Calculated properties

orthorhombic MgZrTiO<sub>5</sub> in Cmc2<sub>1</sub>, oxygen-site nitrogen (NO) (site 5 of 5), 10% N
functional: GW (G0W0@r²SCAN)
calculated largest gap near E<sub>F</sub>: 2.309 eV
calculated HOMO-LUMO energy gap ΔE<sub>HL</sub>: 2.309 eV

rhombohedral ordered In<sub>0.25</sub>Ga<sub>0.75</sub>P<sub>0.5</sub>As<sub>0.5</sub> in R3m, neutral arsenic antisite on the phosphorus site (AsP) (site 3 of 4), 48-atom cell
functional: PBE0
calculated largest gap near E<sub>F</sub>: 1.680 eV
calculated HOMO-LUMO energy gap ΔE<sub>HL</sub>: 1.680 eV